According to r²SCAN, interstitial H paired with an O substitutional on P (H_i–O_P) in 3C-gallium phosphide (charge +2, Cs symmetry, local vibrational mode: the 2nd highest of 4, a bend or wag of H across its bond to O) has a deuterium isotopic shift Δν in the harmonic approximation (D substituted for the defect H) of -272.5 cm⁻¹, a ν(H)/ν(D) (harmonic, H → D at the defect) of 1.380 and a harmonic ¹⁶O → ¹⁸O isotope shift for the defect O atom of -2.1 cm⁻¹.

According to r²SCAN, interstitial H paired with a Hf substitutional on Al (H_i–Hf_Al) in wurtzite aluminum nitride (space group P63mc, #186) (charge 0, Cs symmetry, local vibrational mode: the 3rd highest of 3) has a deuterium isotopic shift Δν in the harmonic approximation (D substituted for the defect H) of -339.8 cm⁻¹ and a ν(H)/ν(D) (harmonic, H → D at the defect) of 1.358.

At the r²SCAN level, a Mg substitutional on Si paired with a B substitutional on Si (Mg_Si–B_Si) in 4H-silicon carbide (4H polytype, charge 0, C1 symmetry, local vibrational mode: the 3rd highest of 3, mostly of atoms other than the defect's B, in a phonon gap) (remark: its lab check passed, but had no case like this; the ground state's spin is unsure) shows an isotopic shift Δν in the harmonic approximation (¹⁰B relative to ¹¹B at the B atom of the defect) of 2.5 cm⁻¹ and a Δν_harm (¹²C→¹³C, one C at 1.67 Å from defect B) of -9.1 cm⁻¹.

At the r²SCAN level, B on Si's site next to Si on Hf's site in HfSiO4 (space group I41/amd) (charge -2, Cs symmetry, local vibrational mode: the 3rd highest of 3, in a phonon gap) (remark: its lab check passed, but had no case like this) shows an isotopic shift Δν in the harmonic approximation (¹⁰B relative to ¹¹B at the B atom of the defect) of 17.2 cm⁻¹.

According to r²SCAN, Mo on In's site next to interstitial O in bixbyite In2O3 (space group Ia-3) (charge +1, C1 symmetry, local vibrational mode: the 2nd highest of 6) (remark: its lab check passed, but had no case like this) has a harmonic ¹⁶O → ¹⁸O isotope shift for the defect O atom of -7.6 cm⁻¹ and an isotopic shift in harmonic frequency on substituting ¹⁸O for ¹⁶O at a site 2.40 Å from the defect's O of -16.9 cm⁻¹.

At the r²SCAN level, interstitial H paired with an O substitutional on As (H_i–O_As) in cubic aluminum arsenide (charge +2, Cs symmetry, local vibrational mode: the 6th highest of 7, in a phonon gap) (remark: its lab check passed, but had no case like this) shows a harmonic ¹⁶O → ¹⁸O isotope shift for the defect O atom of -6.2 cm⁻¹.

At the r²SCAN level, an Y substitutional on Zr paired with a C substitutional on O (Y_Zr–C_O) in HfZrO4 (HZO) (space group Pc, #7) (polar orthorhombic phase, Hf and Zr in alternate (001) planes, charge +2, at a 4-fold site of O, C1 symmetry, local vibrational mode: the 2nd highest of 2, an asymmetric O-C-O stretch) (remark: its lab check passed, but had no case like this) shows a ¹²C→¹³C isotope shift of the harmonic frequency for the defect's C atom of -25.2 cm⁻¹.

At the r²SCAN level, Mg on In's site next to interstitial H in zinc-blende InP (space group F-43m) (charge 0, C3v symmetry, local vibrational mode: the 2nd highest of 8, shared by the defect's H and Mg, 2-fold degenerate) (remark: the cell may be too small) shows a deuterium isotopic shift Δν in the harmonic approximation (D substituted for the defect H) of -10.7 cm⁻¹, a ν(H)/ν(D) (harmonic, H → D at the defect) of 1.026 and a change in harmonic vibrational wavenumber when magnesium-26 replaces magnesium-24 in the defect center of -5.3 cm⁻¹.

According to r²SCAN, a Mn substitutional on Ga paired with a B substitutional on Ga (Mn_Ga–B_Ga) in alpha-gallium nitride (charge -1, C1 symmetry, local vibrational mode: the 4th highest of 7, mainly a stretch of N-B, in a phonon gap) (remark: its lab check passed, but had no case like this) has a harmonic ¹⁴N → ¹⁵N isotope shift for an N atom 1.71 Å from the defect B atom of -6.2 cm⁻¹.

According to r²SCAN, interstitial H paired with a Be substitutional on Ga (H_i–Be_Ga) in CuAu-I ordered InGaAs2 (In and Ga in alternate (001) planes (the real alloy is mostly random), charge 0, Cs symmetry, local vibrational mode: the highest of 6, mainly a stretch of As-H) (remark: the cell may be too small) has a deuterium isotopic shift Δν in the harmonic approximation (D substituted for the defect H) of -587.1 cm⁻¹ and a ν(H)/ν(D) (harmonic, H → D at the defect) of 1.405.

According to r²SCAN, interstitial H paired with a B substitutional on Be (H_i–B_Be) in wurtzite beryllium oxide (space group P63mc, #186) (charge -4, C1 symmetry, local vibrational mode: the 2nd highest of 2, a bend or wag of H across its bond to B) (remark: the structure may be metastable in r2SCAN) has an isotopic shift Δν in the harmonic approximation (¹⁰B relative to ¹¹B at the B atom of the defect) of 3.7 cm⁻¹ and a Δω_harm (¹⁶O → ¹⁸O at an O site 1.52 Å from the defect B) of -3.6 cm⁻¹.

At the r²SCAN level, Al on La's site next to Si on La's site in hexagonal La2O3 (space group P-3m1) (charge -1, C1 symmetry, local vibrational mode: the 7th highest of 7, mainly a stretch of O-Si) (remark: its lab check passed, but had no case like this; the structure may be metastable in r2SCAN; may lie within the host's longitudinal optical band) shows a change in harmonic wavenumber when the defect's silicon-28 atom is replaced by silicon-30 of -4.8 cm⁻¹ and a Δω_harm (¹⁶O → ¹⁸O at an O site 1.78 Å from the defect Si) of -11.8 cm⁻¹.

At the r²SCAN level, substitutional N paired with substitutional In (N_Ge–In_Ge) in diamond-cubic germanium (at the measured lattice, charge 0, C3v symmetry, local vibrational mode: the 2nd highest of 2) shows an isotopic shift in harmonic frequency on replacing the defect's ¹⁴N with ¹⁵N of -12.7 cm⁻¹.

According to r²SCAN, interstitial H paired with a vacant As site (H_i–Va_As) in cubic boron arsenide (space group F-43m, #216) (charge +1, C3v symmetry, local vibrational mode: the 3rd highest of 3 found about its light atoms, mostly of atoms other than the defect's H, in a phonon gap) (remark: its lab check passed, but had no case like this) has a deuterium isotopic shift Δν in the harmonic approximation (D substituted for the defect H) of -16.6 cm⁻¹, a ν(H)/ν(D) (harmonic, H → D at the defect) of 1.035 and a vibrational isotope shift Δν in the harmonic approximation with one B lying 1.20 Å from the defect's H changed from ¹¹B to ¹⁰B of 18.8 cm⁻¹.

According to r²SCAN, the C self-interstitial paired with substitutional Ge (C_i–Ge_C) in cubic C (carbon) (space group Fd-3m, #227) (charge -2, Cs symmetry, local vibrational mode: the 3rd highest of 5 found about its light atoms, mostly of atoms other than the defect's C) (remark: the defect has a further local mode, which wasn't calculated) has a change in harmonic wavenumber when one carbon-12 atom 1.33 Å from the defect's carbon is replaced by carbon-13 of -17.4 cm⁻¹.

According to r²SCAN, the O self-interstitial paired with a Si substitutional on Hf (O_i–Si_Hf) in ferroelectric orthorhombic hafnia (charge +2, at a 3-fold site of O, C1 symmetry, local vibrational mode: the 2nd highest of 4) (remark: its lab check passed, but had no case like this) has a change in harmonic wavenumber when the defect's silicon-28 atom is replaced by silicon-30 of -9.7 cm⁻¹ and a Δω_harm (¹⁶O → ¹⁸O at an O site 1.66 Å from the defect Si) of -9.9 cm⁻¹.

At the r²SCAN level, a Ta substitutional on Mo paired with a N substitutional on S (Ta_Mo–N_S) in 2H-molybdenum disulphide (space group P63/mmc, #194) (2H polytype, at the measured lattice, charge -1, Cs symmetry, local vibrational mode: the 2nd highest of 3) shows an isotopic shift in harmonic frequency on replacing the defect's ¹⁴N with ¹⁵N of -18.1 cm⁻¹.

At the r²SCAN level, a C substitutional on S (C_S) in 2H-tungsten disulfide (2H polytype, at the measured lattice, charge -1, C3v symmetry, local vibrational mode: the highest of 2, 2-fold degenerate) shows a ¹²C→¹³C isotope shift of the harmonic frequency for the defect's C atom of -23.9 cm⁻¹.

According to r²SCAN, a N substitutional on O paired with a Ga substitutional on Al (N_O–Ga_Al) in corundum (aluminum oxide) (charge +4, C1 symmetry, local vibrational mode: the highest of 2) (remark: its lab check passed, but had no case like this) has an isotopic shift in harmonic frequency on replacing the defect's ¹⁴N with ¹⁵N of -20.2 cm⁻¹ and a Δω_harm (¹⁶O → ¹⁸O at an O site 1.37 Å from the defect N) of -15.8 cm⁻¹.

At the r²SCAN level, C on O's site next to Sr on Zr's site in monoclinic ZrO2 (space group P21/c) (charge +2, at a 3-fold site of O, C1 symmetry, local vibrational mode: the 3rd highest of 3) (remark: its lab check passed, but had no case like this; the structure may be metastable in r2SCAN) shows a ¹²C→¹³C isotope shift of the harmonic frequency for the defect's C atom of -3.8 cm⁻¹.

According to r²SCAN, a vacant Zn site paired with a Si substitutional on Zn (Va_Zn–Si_Zn) in wurtzite zinc oxide (space group P63mc, #186) (charge 0, C1 symmetry, local vibrational mode: the highest of 5 found about its light atoms, mainly a stretch of O-Si) (remark: its lab check passed, but had no case like this; further local modes may be missing) has a change in harmonic wavenumber when the defect's silicon-28 atom is replaced by silicon-30 of -12.6 cm⁻¹ and a Δω_harm (¹⁶O → ¹⁸O at an O site 1.62 Å from the defect Si) of -28.5 cm⁻¹.

At the r²SCAN level, a Si substitutional on Y paired with a N substitutional on O (Si_Y–N_O) in cubic yttria (space group Ia-3, #206) (charge +4, C1 symmetry, local vibrational mode: the 2nd highest of 6) (remark: its lab check passed, but had no case like this) shows a change in harmonic wavenumber when the defect's silicon-28 atom is replaced by silicon-30 of -14.3 cm⁻¹.

At the r²SCAN level, interstitial H (H_i) in tetragonal ZrSiO4 (zirconium silicate) (space group I41/amd, #141) (charge +1, C1 symmetry, local vibrational mode: the 2nd highest of 4, a bend or wag of H across its bond to O) shows a Δω_harm (¹⁶O → ¹⁸O at an O site 1.00 Å from the defect H) of -3.2 cm⁻¹.

At the r²SCAN level, interstitial O paired with a P substitutional on Ge (O_i–P_Ge) in zincblende SiGe (an ordered alloy, charge +1, Cs symmetry, local vibrational mode: the 5th highest of 7) shows a ²⁸Si→³⁰Si isotope shift of the harmonic frequency for one Si atom 1.60 Å from the defect's O of -3.9 cm⁻¹.